Calculations on interstitial H (H_i) in fergusonite NbLuO4 with DFT-HSE06 yield an ε(+/0) − E_v of 4.05 eV, an E_c − ε(+/0) of 1.17 eV, an ε(0/-) − E_v of 4.06 eV and an E_c − ε(0/-) of 1.17 eV.
With DD-RSH-CAM, we obtain for a vanadium vacancy (Vac_V) in strontium tin vanadium oxide SrSnV2O8 (C2/c) an ε(4-/5-) − E_v of 5.36 eV and an E_c − ε(4-/5-) of 1.53 eV.